First-principles data

We ran DFT (LDA) on TaTiC [P3m1, No. 156] and found that its calculated band gap E_g is 0.00 eV.